First-principles data

We ran r²SCAN on rhombohedral InGa₄P₂Sb₃ (space group R3m) and found that its formation energy is -0.27 eV per atom.
We ran GGA-PBEsol on Ti2RhNi (space group P4/mmm) and found that its formation energy is -0.56 eV per atom.
When cubic MgCd₃Pt₄In₄ (space group P4̄3m) is calculated with r²SCAN+rVV10+SOC, the formation energy is -0.46 eV per atom.
When orthorhombic Y₃ZrN₄ (space group Cmmm) is calculated with HSE (remark: doubtful: it includes the strain energy of another functional's geometry), the formation energy is -1.85 eV per atom.
We ran r²SCAN on orthorhombic ZnCd₂O₃ (space group Cmc2₁) and found that its formation energy is -1.33 eV per atom.
When Ca2HfZrSb4 (space group P2/m) is calculated with HSE, the formation energy is -0.91 eV per atom.
We ran GGA-PBEsol on orthorhombic BaGa₂O₄ (space group Ama2) and found that its formation energy is -2.27 eV per atom.
We ran r²SCAN on tetragonal BaTe₃ (space group P4̄2₁m) and found that its formation energy is -1.07 eV per atom.
When monoclinic InGa₂Te₂Se (space group Cm) is calculated with r²SCAN+D3(BJ), the formation energy is -0.48 eV per atom.
We ran GGA-PBEsol on Cd2GeSiP4 (space group I-4) and found that its formation energy is -0.16 eV per atom.
We ran HSE on monoclinic Hg₃ZnSe₃Te (space group Pm) and found that its formation energy is -0.40 eV per atom.
When AuSnBi (space group P3m1) is calculated with GGA-PBEsol, the formation energy is -0.08 eV per atom.
We ran PET-MAD-S 1.6 (machine-learned potential) on tetragonal YGeTe (space group P4/nmm) and found that its formation energy is -1.06 eV per atom.
When orthorhombic CuCN₂ (space group Cmcm) is calculated with HSE (remark: doubtful: it relaxed to a cell whose proportions differ from the given one's by over 8%), the formation energy is 0.50 eV per atom.
When tetragonal Ti₂Ru₃Al (space group P4/mmm) is calculated with mBEEF, the formation energy is -0.91 eV per atom.
We ran LDA on Al3SbS4Se2 (space group Cm) and found that its formation energy is -0.80 eV per atom.
When trigonal LuMn₂O₆ (space group P3̄1m) is calculated with GGA-PBEsol, the formation energy is -2.20 eV per atom.
We ran PET-OMAD-S (machine-learned potential) on HfTaNbIr (space group F-43m) and found that its formation energy is -0.42 eV per atom.
We ran LDA on trigonal Cd₃HgZn₂Te₆ (space group P3m1) and found that its formation energy is -0.23 eV per atom.
When rhombohedral Al₂In₂GaN₅ (space group R3̄m) is calculated with MACE-MPA-0 (machine-learned potential), the formation energy is -0.29 eV per atom.
We ran GGA-PBEsol on orthorhombic ordered Ba₂Sb₀.₅P₀.₅ (space group Cmcm) and found that its formation energy is -0.83 eV per atom.
We ran WC on tetragonal SnSi₂Ge₃ (space group I4̄m2) and found that its formation energy is 0.07 eV per atom.
We ran mBEEF on tetragonal Zr₂NiSi₂ (space group P4/mbm) and found that its formation energy is -0.80 eV per atom.
When cubic Rb₂CdZnF₆ (space group Fm3̄m) is calculated with AM05, the formation energy is -2.53 eV per atom.
When tetragonal TiNb₂Fe₂Pd (space group I4mm) is calculated with GAM, the formation energy is 0.05 eV per atom.
We ran LDA on monoclinic Al₂SnGeSe₃S (space group Cm) and found that its formation energy is -0.60 eV per atom.
We ran r²SCAN-L on tetragonal Mg₂PtAg (space group P4/mmm) and found that its formation energy is -0.53 eV per atom.
We ran PET-MAD-S 1.6 (machine-learned potential) on tetragonal SrAlPt₂Sn (space group I4̄m2) and found that its formation energy is -0.91 eV per atom.
When trigonal Na₂PbS₂ (space group P3̄m1) is calculated with r²SCAN, the formation energy is -1.02 eV per atom.
When hexagonal SrAgBi (space group P6₃/mmc) is calculated with GGA-PBEsol, the formation energy is -0.62 eV per atom.
We ran GGA-PBEsol on monoclinic RaTe₂ (space group C2/c) and found that its formation energy is -1.09 eV per atom.
We ran PET-MAD-S 1.6 (machine-learned potential) on tetragonal AuAs (space group I4/mmm) and found that its formation energy is 0.13 eV per atom.